Formula; System; Theory; Remark; Smallest bond length d(In–O) [Å]; Longest In–O bond [Å]; In–C(ads) bond length [Å]
clean amorphous InGaZnO4 surface; "surface In atom (bonded to 3 O, and to C of the adsorbate; 0.6 Å below the adsorbate-free surface's top heavy atom) beside reacted InEt3 (split into C4H10In (on O) and C2H5 (on In)), coverage 0.86 × 10¹⁴ cm⁻²"; r²SCAN+rVV10; "one small patch, and a learned potential made the glass; other products may be lower"; 2.08; 2.12; 2.18